First-principles data

a search for surface states (r2SCAN) gives Mg2B2O5 [P-1] a surface band gap (semilocal DFT) of 4.97 eV.
a search for surface states (r2SCAN) gives Ba2As2O7 [Pnma] a surface band gap (semilocal DFT) of 4.49 eV.
a search for surface states (r2SCAN) predicts that CdBe3Te4 [I-42m] (remark: may differ on a face or cut of like energy) has a surface band gap (semilocal DFT) of 2.19 eV.
a search for surface states (r2SCAN) predicts that ordered In0.25Al0.75As [Pmn2_1] (remark: may differ on a face or cut of like energy) has a surface band gap (semilocal DFT) of 1.59 eV.